ZrSiO4(101) (zircon structure)–CuAu(101) interface by r2SCAN+rVV10 (remark: this method failed a lab check: a work of adhesion's change between two substrates) -> ideal work of separation 0.94 J/m2, metal–substrate work of adhesion W_a (not exceeding 2σ_metal) 0.94 J/m2, contact angle 109 deg
P6/mmm TaB2(0001) on P-3m1 Ta2C(0001) by r2SCAN+rVV10 -> ideal work of separation 6.75 J/m2, shortest film–substrate distance 3.01 angstrom, ΔΦ (film relative to the substrate) -0.15 eV
BaTe(100) deposited on MgV2O6(10-1) by r2SCAN+rVV10 -> ideal work of separation 0.46 J/m2, shortest film–substrate distance 2.67 angstrom, potential step due to the interface dipole -0.63 eV
AuSn4(110) deposited on Ru(0001) by r2SCAN+rVV10 -> ideal work of separation 3.01 J/m2, shortest film–substrate distance 2.57 angstrom, ΔΦ (film relative to the substrate) -0.79 eV
CsS(010) deposited on ZnCN2(110) by r2SCAN+rVV10 -> ideal work of separation 0.47 J/m2, shortest film–substrate distance 2.27 angstrom, potential step due to the interface dipole -0.22 eV
rhombohedral Ga2O3(10-11) deposited on SrCaSi(100) by r2SCAN+rVV10 -> ideal work of separation 2.31 J/m2, shortest film–substrate distance 2.18 angstrom, potential step due to the interface dipole 2.83 eV
BeS(110) deposited on Sc2O3(110) by r2SCAN+rVV10 -> ideal work of separation 1.89 J/m2, shortest film–substrate distance 1.57 angstrom, potential step due to the interface dipole 2.74 eV
P6/mmm YbSi2(11-21) on P4/mbm Nb3Si2(110) by r2SCAN+rVV10 -> ideal work of separation 3.31 J/m2, shortest film–substrate distance 2.49 angstrom, ΔΦ (film relative to the substrate) 0.20 eV
R3m RbIO3(11-20) on P-3m1 ZrS2(0001) by r2SCAN+rVV10 -> ideal work of separation 0.23 J/m2, shortest film–substrate distance 2.98 angstrom, potential step due to the interface dipole 0.01 eV
P4/nmm BaHBr(001) on Pm-3m SrTiO3(100) by r2SCAN+rVV10 -> ideal work of separation 0.31 J/m2, shortest film–substrate distance 3.00 angstrom, potential step due to the interface dipole 0.04 eV
C-terminated W2C(110) (ζ-Fe2N structure)–Ca(111) interface by r2SCAN+rVV10 -> ideal work of separation 2.72 J/m2, metal–substrate work of adhesion W_a (not exceeding 2σ_metal) 1.12 J/m2, contact angle 0 deg, interfacial separation 1.70 angstrom
I41/a HfGeO4(001) on P21 HfZrO4(001) [ferroelectric hafnia (100)] by r2SCAN+rVV10 -> ideal work of separation 3.38 J/m2, shortest film–substrate distance 2.11 angstrom, potential step due to the interface dipole -0.33 eV